Computed values

Zn3Se2S (Cc), F_Se, site 4a: 0.38 0.25 0.63 by HSE06 hybrid DFT → charge-state transition level (+1/−1) referenced to the VBM 2.22 eV, charge-state transition level (+1/−1) under the CBM 0.46 eV